DFT results

Within LDA, In3SbTe6 in Pm is found to have an E_f of -0.2 eV/atom.
A neutral Li interstitial in Li3SbNi2O6 in C2/m (36-atom cell, from the pure elements) was studied in HSE06 (remark: doubtful: it includes the strain energy of another functional's geometry), where its energy of formation equals 1.1 eV.